Simulation summary

Within r²SCAN, Mn4Ru2Te2Tl (#139) is found to have a net moment of 0.0 μB/atom.

AsCl5Mn4 (#141) was studied in r²SCAN+U, where its net moment equals 0.0 μB/atom.

Within r²SCAN, Mn2NiTe (#67) is found to have a net moment of 0.0 μB/atom.

Within r²SCAN, FLaMnSi (#123) is found to have a net moment of 0.0 μB/atom.

Within r²SCAN, O2SrZn (#129) is found to have a net moment of 0.0 μB/atom.

Within r²SCAN, AsCaRb (#129) is found to have a net moment of 0.0 μB/atom.

Ba2BrInO3 (#129) was studied in r²SCAN, where its net moment equals 0.0 μB/atom.

Mn4PbRu2Te2 (#139) was studied in r²SCAN, where its net moment equals 0.0 μB/atom.